r2SCAN ΔSCF on r2SCAN+rVV10 geometries predicts that a Si atom (in SiH3; bonded to 3 H, and to Ge of the surface) of reacted Si2H6 (split into SiH3 (on Si) and SiH3 (on Ge)) on bare Si0.5Ge0.5(100), with buckled dimers (p(2×2)) (coverage 0.82 per nm²) (remark: not checked against measurements; one random arrangement of the alloy; other products may be lower) has a core-level Si 2p3/2 binding-energy shift (relative to Si bonded to 3 H and Si in gaseous Si2H6) of -1.47 eV, an initial-state part of the Si 2p3/2 shift (relative to Si bonded to 3 H and Si in gaseous Si2H6) of 0.58 eV and a final-state (screening) part of the Si 2p3/2 shift (relative to Si bonded to 3 H and Si in gaseous Si2H6) of -2.05 eV.

RPBE//r2SCAN+rVV10 predicts that the reaction O-H* + Sn(iPr)(NMe2)3 → O-Sn(iPr)(NMe2)2* + HNMe2 (first ligand exchange) on α-Al₂O₃(0001) bearing 15.3 bridging OH per nm² (hydroxylated) (1.37 nm² supercell) (remark: not checked against measurements; includes a rearrangement after desorption) has a desorption energy of the gaseous product of -1.46 eV.